formula & symmetry & case & method & remark & result \\
\hline
tetragonal Ru3RhAl4 & No. 139 & (100) surface, d_slab = 10.5 Å & PET-OMAD-S (machine-learned potential) & - & specific surface energy 2.36 J m-2 \\
tetragonal YSc2Sb3 & No. 139 & (100) surface, d_slab = 8.4 Å & r2SCAN+SOC & - & WF 4.08 eV \\
double perovskite Sr2FeReO6 & No. 87 & (100) surface, d_slab = 11.0 Å & r2SCAN+rVV10 & doubtful & CBM depth below vacuum 3.93 eV \\
tetragonal Rb2NbBr4I2 & No. 139 & - & r2SCAN+SOC & doubtful: a missing or small moment may come from starting with too little spin, or none & mean density of states in a window of roughly ±0.4 eV centred on EF 0.733 states/eV per atom \\
orthorhombic MgRuO4 & No. 30 & neutral magnesium vacancy (VMg), 24-atom host supercell & TM & - & mean density of states in a window of roughly ±0.4 eV centred on EF 0.429 states/eV per atom \\
Li2PtBr6 & P-31m & sheet, 2 layers & mBEEF & - & ionization potential 7.61 eV \\
orthorhombic Sr5MgZn2 & No. 69 & - & DFT (PBEsol) & - & mean density of states in a window of roughly ±0.4 eV centred on EF 1.122 states/eV per atom \\
SiP2 & - & 2D sheet & HISS & - & CBM depth below vacuum 3.93 eV \\
tetragonal YMo2Si2C & No. 123 & gallium atom occupying a silicon lattice site (GaSi), 1 in every 16 substituted & DFT (r2SCAN) & - & energy of substitution 0.27 eV \\
tetragonal BaAu2GaSi & No. 129 & (100) surface, d_slab = 4.5 Å & r2SCAN+SOC & doubtful: it includes the strain energy of another functional's geometry & specific surface energy 0.68 J m-2 \\
trigonal ScPd2AgGa2 & No. 164 & - & MACE-MPA-0 (machine-learned potential) & - & K0 101 GPa \\
hexagonal TiIrGe & No. 187 & (11-20) surface, d_slab = 4.2 Å & MACE-MPA-0 (machine-learned potential) & - & specific surface energy 1.64 J m-2 \\
MgAg2InF7 weberite & - & aluminum atom occupying an indium lattice site (AlIn), 1 in every 4 substituted & PET-OMat-S (machine-learned potential) & - & energy of substitution -4.14 eV \\
trigonal SrRu2O6 & No. 162 & platinum atom occupying a ruthenium lattice site (PtRu), 1 in every 6 substituted & hybrid DFT (HSE06) & - & calculated energy of the lowest unoccupied state relative to the highest occupied state 0.000 eV \\
tetragonal MgLaIrGe2 & No. 119 & - & BEEF-vdW & - & calculated band gap 0.00 eV \\
tetragonal Mg2Rh4SnGe & No. 123 & neutral magnesium-on-tin antisite defect (MgSn), 32-atom host supercell & DFT (r2SCAN) & - & mean outward displacement of first-shell atoms from the defect site -0.006 angstrom; maximum host-atom displacement 0.045 angstrom \\
cubic Ti2RuRh & No. 225 & (110) surface, d_slab = 4.3 Å & vdW-DF3-opt1 & - & WF 4.44 eV \\
tetragonal Ca2CuFeO3S & No. 129 & (100) surface, d_slab = 9.4 Å & hybrid DFT (HSE06) & - & maximum local spin moment 4.038 μ_B \\
NbWMo6 & P4/mmm & neutral Mo vacancy (site 3 of 3), 32-atom cell & DFT (PBEsol) & - & mean density of states in a window of roughly ±0.4 eV centred on EF 0.586 states/eV per atom \\
Sc3Cu4Sn2 & P31m & neutral Cu vacancy (6-fold site), 27-atom cell, from the pure elements & DFT (PBEsol) & - & formation enthalpy 1.56 eV \\
tetragonal HfCu2Si2 & No. 139 & (100) surface, d_slab = 7.4 Å & hybrid DFT (HSE06) & - & mean density of states in a window of roughly ±0.2 eV centred on EF 0.404 states/eV per atom \\
Ba2LaNbO6 & C2/m & Cd substituting for Nb, 1 in 4 & DFT (r2SCAN) & - & unit-cell parameter a 10.55 angstrom; b 6.106 angstrom; lattice constant c 6.181 angstrom; atomic volume change ΔΩ/Ω0 0.394 % \\
tetragonal La4Al3FeC4N4 & No. 121 & - & DFT (r2SCAN) & - & formation energy per atom -0.58 eV per atom \\
Ca2ZnO3 & Immm & (010) surface, 14.0 Å film & DFT (r2SCAN) & - & ionization potential 4.34 eV \\
cubic NbNi5 & No. 216 & - & hybrid DFT (HSE06) & - & formation energy per atom -0.06 eV per atom \\
monoclinic Sc4S5Se & No. 12 & (010) surface, d_slab = 5.5 Å & hybrid DFT (HSE06) & - & specific surface energy 0.83 J m-2 \\
HfTa2WC4 & R3m & Zr substituting for Ta (site 3 of 4), 6.25% Zr & DFT (r2SCAN) & - & unit-cell parameter a 3.169 angstrom; lattice constant c 62.13 angstrom; ⟨d⟩ from the doped site to its 6 NNs 2.285 angstrom; atomic volume change ΔΩ/Ω0 0.628 % \\
HfPd9Bi2 & P4/mmm & neutral Bi interstitial, 24-atom cell, from the pure elements & DFT (PBEsol) & doubtful: the cell, or its vacuum, may be too small for this result & formation enthalpy 3.23 eV \\
Ag12InAu3 & Fmm2 & - & SG4 & doubtful: it includes the strain energy of another functional's geometry & formation energy per atom -0.04 eV per atom \\
tetragonal LuGe2TaO8 & No. 82 & neutral germanium vacancy (VGe) (site 1 of 2), 24-atom host supercell & mTASK & - & net magnetic moment of the simulation cell (spin only) 4 μ_B; maximum local spin moment 0.758 μ_B \\
FeIn2S4 & I-42m & - & DFT (PBEsol) & - & net spin moment 0.57 μB per atom \\
monoclinic MoSn4S10 & No. 12 & - & rVV10 & - & net spin moment 0.05 μB per atom \\